First-principles data

## H interstitial in 5:1:3 (In:Ga:Zn) amorphous In-Ga-Zn oxide, N = 168 atoms, sample 5
DD-PBE0 + transition-state theory with r2SCAN prefactors results
remark: a learned potential made the glass; the activation energy is too high, to judge by measurements
log10 of the diffusivity's Arrhenius prefactor in cm²/s (charge +1, 100 to 400 °C): 0.0